First-principles data

1. chd adsorbed on Ru(0001) precovered with 7.9 CO per nm², 1.02 nm² cell, chd: 1,3-cyclohexadiene: rev-vdW-DF2 shortest C–Ru bond length between adsorbate and surface 2.14 Å, shortest H–Ru bond length between adsorbate and surface 1.81 Å, r_max(C–C), adsorbate-internal bonds 1.51 Å, r(C–H) within the adsorbate 1.21 Å